Relaxed structures from a DFT study of an ordered monolayer of the thiol C2H6S (R-SH → RS* + ½ H2, R = ethyl) on bare NiAl(110)

They can include metastable forms, forms that only their symmetry keeps from distorting, and reference structures, such as a clean host or a free molecule. Many lattices were held, and may come from another functional. Learned potentials proposed many of the starting structures, and made any amorphous part.

A slab (8 Al, 2 C, 5 H, 8 Ni and 1 S atoms), relaxed in rev-vdW-DF2 with the first 8 atoms held:
24
Lattice="-2.8575 4.0411 0 -2.8575 -4.0411 0 0 0 30" pbc="T T F"
Ni -2.857 -2.02 1
Al -4.286 0 1
Al -1.429 0 1
Ni -2.857 2.021 1
Al -1.429 -2.021 3.021
Ni -2.857 0 3.021
Ni 0 0 3.021
Al -1.429 2.021 3.021
Ni -2.871 -1.968 5.05
Al -1.43 0.044 5.056
Al -4.285 0.056 5.073
Ni -2.844 2.077 5.063
Al -1.436 -2.031 7.05
Ni -2.888 -3.988 7.119
Al -4.281 -1.901 7.094
Ni -2.829 0.074 7.123
S -1.415 0.184 8.906
H -4.109 -1.464 9.614
C -1.244 1.602 10.133
H -1.946 -2.628 10.262
H -2.15 1.537 10.757
C -2.824 -2.636 10.93
H -2.837 -3.594 11.474
H -2.701 -1.819 11.662

A slab (8 Al, 2 C, 5 H, 8 Ni and 1 S atoms), relaxed in rev-vdW-DF2 with the first 8 atoms held:
24
Lattice="5.7149 0 0 0 4.0411 0 0 0 30" pbc="T T F"
Al 1.429 0 1
Al 4.286 0 1
Ni 0 2.021 1
Ni 2.857 2.021 1
Ni 0 0 3.021
Ni 2.857 0 3.021
Al 1.429 2.021 3.021
Al 4.286 2.021 3.021
Al 4.258 0.032 5.031
Ni 0.023 2.038 5.034
Al 1.453 0.036 5.065
Ni 2.843 2.066 5.125
Ni 5.666 0.02 6.915
Ni 2.881 0.022 7.092
Al 4.324 2.058 7.106
Al 1.396 2.082 7.236
S 1.963 0.702 9.074
H 3.594 2.437 9.559
H 4.848 0.278 10.05
C 3.147 1.631 10.165
C 4.221 0.773 10.81
H 2.5 2.113 10.917
H 4.884 1.416 11.414
H 3.791 0.009 11.475

A slab (20 Al, 4 C, 10 H, 20 Ni and 2 S atoms), relaxed in rev-vdW-DF2 with the first 20 atoms held:
56
Lattice="-8.5724 8.0821 0 -2.8575 -4.0411 0 0 0 30" pbc="T T F"
Ni -2.857 -2.02 1
Al -4.286 0 1
Al -1.429 0 1
Ni -8.572 2.021 1
Ni -5.715 2.021 1
Ni -2.858 2.021 1
Al -10.001 4.041 1
Al -7.144 4.041 1
Al -4.286 4.041 1
Ni -8.572 6.062 1
Al -4.286 -2.021 3.021
Al -1.429 -2.021 3.021
Ni -5.715 0 3.021
Ni -2.857 0 3.021
Ni 0 0 3.021
Al -7.144 2.021 3.021
Al -4.286 2.021 3.021
Ni -8.572 4.041 3.021
Ni -5.715 4.041 3.021
Al -7.144 6.062 3.021
Ni -8.595 2.027 5.007
Al -7.15 4.043 5.021
Al -4.342 4.031 5.037
Ni -2.766 -1.941 5.133
Al -4.296 0.007 5.079
Al -1.346 0.061 5.055
Ni -5.766 1.982 5.068
Ni -2.885 2.036 5.086
Al -9.994 4.083 5.069
Ni -8.556 6.104 5.09
Ni -2.663 0.081 6.994
Ni -5.794 4.016 7.013
Ni -8.512 4.063 6.952
Al -4.257 -1.966 7.058
Ni -5.977 -0.017 7.052
Al -4.386 2.009 7.129
Al -7.103 6.07 7.149
Al -7.234 2.029 7.193
Ni -11.307 4.122 7.167
Al -9.868 6.168 7.29
S -4.278 -0.023 8.529
S -2.282 -2.952 9.189
H -8.686 4.082 9.55
H -7.48 6.266 9.906
C -9.576 4.236 10.185
C -4.158 0.127 10.384
H -2.173 1.002 10.357
H -3.508 2.193 10.359
H -3.839 -0.867 10.732
H -5.185 0.334 10.722
C -10.108 2.923 10.728
C -3.178 1.22 10.757
H -9.313 4.928 11
H -8.174 7.118 11.311
H -9.357 2.443 11.378
H -3.106 1.303 11.855

A slab (20 Al, 4 C, 10 H, 20 Ni and 2 S atoms), relaxed in rev-vdW-DF2 with the first 20 atoms held:
56
Lattice="-8.5724 8.0821 0 -2.8575 -4.0411 0 0 0 30" pbc="T T F"
Ni -2.857 -2.02 1
Al -4.286 0 1
Al -1.429 0 1
Ni -8.572 2.021 1
Ni -5.715 2.021 1
Ni -2.858 2.021 1
Al -10.001 4.041 1
Al -7.144 4.041 1
Al -4.286 4.041 1
Ni -8.572 6.062 1
Al -4.286 -2.021 3.021
Al -1.429 -2.021 3.021
Ni -5.715 0 3.021
Ni -2.857 0 3.021
Ni 0 0 3.021
Al -7.144 2.021 3.021
Al -4.286 2.021 3.021
Ni -8.572 4.041 3.021
Ni -5.715 4.041 3.021
Al -7.144 6.062 3.021
Al -4.26 -0.036 5.049
Ni -8.605 1.967 5.043
Al -9.994 4.017 5.044
Ni -8.565 6.04 5.023
Ni -2.843 -2.031 5.056
Al -1.419 -0.025 5.064
Ni -5.706 1.956 5.085
Ni -2.861 2.003 5.111
Al -7.147 4.001 5.077
Al -4.322 4.004 5.069
Ni -5.7 0.015 6.97
Ni -11.388 4.007 7.001
Ni -8.613 3.997 7.005
Al -4.243 -2.104 7.115
Ni -2.768 -0.039 7.089
Al -7.194 2.009 7.066
Ni -5.782 4.06 7.138
Al -4.29 2.021 7.169
Al -9.952 6.013 7.17
Al -7.181 6.038 7.212
S -4.338 -0.324 8.777
S -4.953 3.25 9.088
H -6.651 1.555 9.584
H -2.102 1.548 9.801
H -2.446 -2.366 10.048
C -6.268 2.446 10.111
C -4.469 -1.585 10.187
H -7.088 3.177 10.198
C -3.101 -1.861 10.777
H -5.151 -1.095 10.898
H -2.604 -0.934 11.105
H -4.856 1.349 11.345
C -5.697 2.05 11.466
H -3.203 -2.525 11.653
H -5.333 2.93 12.02
H -6.473 1.558 12.076

A slab (20 Al, 4 C, 10 H, 20 Ni and 2 S atoms), relaxed in rev-vdW-DF2 with the first 20 atoms held:
56
Lattice="-8.5724 8.0821 0 -2.8575 -4.0411 0 0 0 30" pbc="T T F"
Ni -2.857 -2.02 1
Al -4.286 0 1
Al -1.429 0 1
Ni -8.572 2.021 1
Ni -5.715 2.021 1
Ni -2.858 2.021 1
Al -10.001 4.041 1
Al -7.144 4.041 1
Al -4.286 4.041 1
Ni -8.572 6.062 1
Al -4.286 -2.021 3.021
Al -1.429 -2.021 3.021
Ni -5.715 0 3.021
Ni -2.857 0 3.021
Ni 0 0 3.021
Al -7.144 2.021 3.021
Al -4.286 2.021 3.021
Ni -8.572 4.041 3.021
Ni -5.715 4.041 3.021
Al -7.144 6.062 3.021
Al -1.49 -0.027 5.046
Ni -5.683 2.038 5.04
Ni -2.894 2.02 5.024
Al -7.094 4.067 5.039
Ni -2.899 -2.056 5.073
Al -7.11 0.043 5.075
Al -4.301 -0.012 5.065
Ni -8.533 2.074 5.067
Al -10 4.047 5.098
Ni -8.568 6.068 5.114
Ni -0.211 -0.058 7.05
Ni -5.656 4.1 7.026
Al -4.377 -2.12 7.055
Al -1.508 -2.038 7.113
Al -4.289 2.11 7.095
Ni -8.33 4.102 7.054
Al -7.047 6.101 7.143
Ni -5.672 0.037 7.161
Ni -2.978 -0.044 7.168
Al -7.068 2.05 7.188
S -10.014 4.063 8.564
S -4.321 -0.087 8.976
H -4.104 2.297 9.635
C -4.177 1.339 10.179
H -9.296 6.983 10.267
C -10.228 3.92 10.414
H -7.911 5.864 10.391
H -2.044 1.133 10.489
H -5.129 1.331 10.735
H -10.61 4.899 10.743
C -8.317 6.825 10.746
H -9.216 3.765 10.817
C -2.973 1.126 11.081
H -3.042 0.165 11.616
H -2.908 1.936 11.826
H -8.466 6.761 11.837
